[r2SCAN+rVV10] dried a-SiO2 slab with a free OH coverage of 1.4 nm⁻² and strained Si exposed at the surface, Al atom (in CH3AlCl; bonded to C and Cl, and to O of the surface) of reacted AlMe2Cl (split into CH3AlCl (on O) and CH3 (on Si)), coverage 0.69 per nm² (remark: one small patch, and a learned potential made the glass; the surface is metastable, as it has a lower form; other products may be lower): bond length Al-C = 1.93 Å, bond length Al-Cl = 2.10 Å, bond length Al-O (to the surface) = 1.68 Å, height above the adsorbate-free surface's top heavy atom = 0.4 Å
[r2SCAN+rVV10] bare Ru(0001) surface, Al atom (in CH3Al; bonded to C, and to 3 Ru of the surface) of reacted AlMe3 (split into CH3Al (on Ru) and 2 × CH3 (on Ru)), coverage 0.99 per nm² (remark: other products may be lower): bond length Al-C = 1.95 Å, shortest bond length Al-Ru (to the surface) = 2.51 Å, longest bond length Al-Ru (to the surface) = 2.59 Å, height above the adsorbate-free surface's top heavy atom = 2.0 Å
[r2SCAN+rVV10] bare Co(0001) surface, Al atom (in CH3Al; bonded to C, and to 3 Co of the surface) of reacted AlMe3 (split into CH3Al (on Co) and 2 × CH3 (on Co)), coverage 1.19 per nm² (remark: other products may be lower): bond length Al-C = 1.95 Å, shortest bond length Al-Co (to the surface) = 2.40 Å, longest bond length Al-Co (to the surface) = 2.42 Å, height above the adsorbate-free surface's top heavy atom = 1.9 Å
[r2SCAN+rVV10] pristine p(2×2)-reconstructed Ge(100) with buckled dimers, Al atom (in CH3AlCl; bonded to C and Cl, and to 2 Ge of the surface) of reacted AlMe2Cl (split into CH3AlCl (on Ge) and CH3 (on Ge)), coverage 0.78 per nm² (remark: other products may be lower): bond length Al-C = 1.95 Å, bond length Al-Cl = 2.13 Å, shortest bond length Al-Ge (to the surface) = 2.57 Å, longest bond length Al-Ge (to the surface) = 2.67 Å, height above the adsorbate-free surface's top heavy atom = 1.5 Å
[r2SCAN+rVV10] bare Si(100), with buckled dimers (p(2×2)), Al atom (in C4H10Al; bonded to 2 C, and to 2 Si of the surface) of reacted AlEt3 (split into C4H10Al (on Si) and C2H5 (on Si)), coverage 0.85 per nm² (remark: other products may be lower): bond length Al-C = 1.98 Å, shortest bond length Al-Si (to the surface) = 2.58 Å, longest bond length Al-Si (to the surface) = 2.65 Å, height above the adsorbate-free surface's top heavy atom = 1.6 Å